First-principles data

harmonic transition-state theory on rev-vdW-DF2 predicts that the formation of Mo(N(CH$_3$)$_2$)* and (CH$_3$)$_3$CN* from the adsorbed Mo((CH$_3$)$_3$CN)(N(CH$_3$)$_2$) complex on Mo(110) (remark: this method missed its lab check on barriers; no saddle was found on the path) has a log10 k$_{fwd}$ (s⁻¹) at 200 °C of 11.7, a log10 k$_{fwd}$ (s⁻¹) at 300 °C of 12.1, a log10 k$_{fwd}$ (s⁻¹) at 400 °C of 12.4 and a log10 of the reverse rate constant in s⁻¹ at 300 °C, per site at unit coverages of 10.8. r2SCAN-D4/SMD//B3LYP-D4 with 12 explicit outer waters predicts that the aqueous equilibrium [Hf(OH)2(H2O)6]²⁺ + NH3 ⇌ [Hf(NH3)(OH)2(H2O)5]²⁺ + H2O (remark: not checked against measurements, and ωB97M-V/SMD's mean absolute error on binding constants is 1.8 log units) has a log_10 K (25 °C) of 3.5. PBEsol predicts that an atom of silicon replacing aluminum at the coincidence interface joining the (111) face of Al$_3$Sc to the (0001) face of ruthenium (one solute atom per 0.87 nm², matched at 3:13 surface cells, rotated by 16.1°, Ru strained by 2.7% and 2.7%) (remark: not checked against measurements; an idealized interface, with no sites tried inside the Ru) has an E$_{seg}$ at the most stable segregation site, relative to a substitutional site in bulk Al$_3$Sc (negative if bound) of -0.34 eV. r2SCAN+rVV10 gives a 3-atom Ru cluster on TiN(111), with a full layer of O in the places of the next N (lowest flat-lying form) (remark: its magnetic state differs between methods; an idealized termination) a shortest Ru-Ru distance in the cluster of 2.39 Å, a nearest-neighbour distance to surface O of 2.11 Å, a total Bader charge of the cluster of 1.13 e, a m$_s$ of the cluster (Hirshfeld, net) of 8.1 Bohr magnetons and a binding energy of the cluster to the surface, relative to the free cluster in the same frozen geometry (positive if bound) of 3.23 eV. scalar-relativistic r2SCAN predicts that the Ar + Tl system (two neutral atoms in free space) (lowest electronic state found, head-on collision, by centre-of-mass energy) (remark: not checked against measurements) has a distance of closest approach at 300 eV of 0.872 Å, a distance of closest approach at 1000 eV of 0.630 Å and a distance of closest approach at 3000 eV of 0.4404 Å. HSE06-D3(BJ)//r2SCAN+rVV10 gives the reaction SiHCl3(g) → SiCl3* + H* (dissociative adsorption) at the two atoms of one dimer (bare Si and bare Si) on 2×1-reconstructed Si(001) with all other surface sites terminated by Cl (2.36 nm² cell) (remark: its k-points omit Γ, so the gap may be too wide) a calculated gap between the highest occupied and lowest unoccupied levels of the unreacted thin slab (surface states included) of 1.56 eV, an energy of the slab's highest occupied state with respect to vacuum prior to reaction of -6.31 eV, a lowest unoccupied orbital energy of the unreacted slab on the vacuum scale of -4.75 eV, a calculated thin-slab E$_g$ at the TS including surface states of 1.94 eV and a calculated HOMO–LUMO gap of the thin slab with adsorbed reaction products (including surface states) of 2.29 eV. r2SCAN ΔSCF on HSE06 geometries predicts that a Sn atom (bonded to 6 O at 2.05 to 2.08 Å; 6.5 Å into the rutile SnO2 from the interface) in a stack of amorphous SiO2 on rutile SnO2(101) (remark: atoms' shifts narrowly missed their lab check; one small model of the interface) has a core-level Sn 3d binding-energy shift (relative to the mean line inside the rutile SnO2) of 0.00 eV. HSE06 predicts that O interstitial in amorphous In-Ga-Zn-O (In:Ga:Zn = 1:1:4) (at a site where it rests at charge 0 as a peroxide ion, with O bonded to Zn at 1.94 Å, Zn at 1.94 Å, In at 2.54 Å, and O bonded to In at 2.12 Å, Zn at 2.21 Å, Fermi level at the conduction band minimum, against ½O2) (remark: a learned potential made the glass; not checked against measurements, and a related check on crystals missed; one site in one model) has a defect formation energy, q = 0 of 0.84 eV and a defect formation energy, q = -2 of -1.12 eV. r2SCAN on r2SCAN+rVV10 geometries gives a surface O atom (bonded to Si, and to Hf of the adsorbate; 0.4 Å below the adsorbate-free surface's top heavy atom) beside the adsorbed product of the step Hf-O-H* + Zr(NMe2)4 → Hf-O-Zr(NMe2)3* + HNMe2 (earlier: HfCl4 binds at O-H and loses Cl as HCl, then H2O replaces the grafted group's Cl with OH, releasing HCl (three times)) on hydroxylated α-cristobalite SiO$_2$(101) (single silanols, 4.9 OH/nm²) (coverage 0.61 per nm²) (remark: the product may have lower forms) a ground-state Bader charge of O of -1.47 e and a Q$_{Bader}$ of O (final state, incl. core-hole charge) of -0.83 e. HSE06 (partly with r2SCAN force constants) + T-matrix and Boltzmann transport gives S at the C position (S$_\text{C}$) in 4H-silicon carbide (4H polytype, hexagonal (h) C site, charge +2, no free-carrier scattering, 1e20 defects/cm³, averaged over directions) (remark: the same calculation in r2SCAN missed its lab check on dopants that give free carriers; the defect's scattering is probably a little low) a lattice thermal conductivity κ$_L$ at 300 K including only the force-constant perturbation of the defect of 357 W m⁻¹ K⁻¹. HSE06 on r2SCAN geometries predicts that an O atom (neighbours In at 2.15 Å (which has 4 O), In at 2.16 Å (6 O), Zn at 2.27 Å (5 O), In at 2.29 Å (5 O); 3.55 Å from the defect) at an O vacancy holding one H (charge 0; as H on metal; the missing O was bonded to 2 In and 1 Ga; nearest metals Ga at 1.7 Å, In at 2.6 Å, Ga at 2.9 Å, Zn at 3.2 Å and Ga at 3.5 Å) in low-density amorphous structure of InGaZnO$_4$ at 5.53 grams per cubic centimetre (remark: a learned potential made the glass; it may ionize in a larger cell; this form is never the stable one in HSE06) has a s-projected atomic spin population (PAW sphere) of 0.010 electrons and a spin-up minus spin-down p occupancy of the atom's PAW sphere of 0.046 electrons. r2SCAN + dilute-defect thermodynamics with r2SCAN vibrations predicts that a Mo vacancy defect (Vac$_\text{Mo}$) in Al$_8$Mo$_3$ (C2/m) (site of multiplicity 4 and symmetry m, cell with β = 101°) (remark: this method missed its lab check on diffusion in compounds; uses lower magnetic states in which it wasn't relaxed) has a log10 of the equilibrium defect concentration per lattice site at 400 °C in the stoichiometric crystal of -15.9, a log10 c$_{eq}$ (per lattice site) at 400 °C, Al-rich by 0.2 at.% of -7.3 and a log10 c$_{eq}$ (per lattice site) at 400 °C, Mo-rich by 0.2 at.% of -23.8. r2SCAN+rVV10 predicts that the reaction Si-CH3 + H2 → Si-H + CH4 of one molecule with one Si-CH3 bond in porous OSG low-k dielectric (SiCOH) with Si:CH3 = 3:2 (represented by Si$_{27}$C$_{18}$O$_{45}$H$_{54}$) (at one 1.84 Å bond picked as typical, with the attacked Si bonded to 3 O and 1 C, and the leaving C to 3 H and 1 Si at angles of 111°, 111° and 111° to the bond) (remark: this method missed its lab check on reaction energies; the glass is a bond-switching model) has a reaction free energy (25 °C, 1 bar of each gas, by-product in the gas phase) of 0.10 eV, a reaction free energy (400 °C, 1 bar of each gas, by-product in the gas phase) of 0.08 eV and a reaction free energy (900 °C, 1 bar of each gas, by-product in the gas phase) of 0.11 eV. B2GP-PLYP-D3(BJ)//ωB97X-D3(BJ) predicts that gaseous NiF3⁺ (quintet, cation of: nickel trifluoride) (remark: the triplet is spin-contaminated, so the true gap may differ much; a ground state's spin is unsure) has an E$_{el}$(S = 1) − E$_{el}$(S = 2) of -0.13 eV. rev-vdW-DF2//r2SCAN+rVV10 gives the reaction O-H* + Ti(NMe2)4 → O-Ti(NMe2)3* + HNMe2 (Ti(NMe2)4 = tetrakis(dimethylamido)titanium) at a full inhibitor layer of aniline (bound by aniline + OH* → C6H6N* + H2O; 2.7 per nm²), less one molecule per cell, on amorphous TiO$_2$ with 4.1×10¹⁴ OH/cm² (1.46 nm² cell) (remark: not checked against measurements; one patch of a glass that a learned potential made) an E$_{TS}$ relative to the separated reactants of -0.53 eV, an activation barrier relative to the adsorbed state of 0.69 eV, a reaction energy before product desorption, relative to the separated reactants of -2.26 eV and a reaction energy from the separated reactants to the separated products of -1.99 eV. r²SCAN predicts that Co migration by the interstitial mechanism in monoclinic HfO2 (P21/c) (path: the lowest for long-range travel within one plane, charge 0) (remark: a rival form or path lies close; the supercell may bias an open shell's anisotropy; not checked against measurements) has a lowest eigenvalue of the saddle-point elastic dipole tensor relative to the orientation-averaged ground state (positive for lattice expansion) of 0.2 eV, a middle principal value of the elastic dipole difference between the transition state and the orientational average of the ground state, positive for expansion of 15.7 eV and a highest principal value of the activation elastic dipole tensor (saddle point minus orientation-averaged ground state, positive for expansion) of 18.5 eV.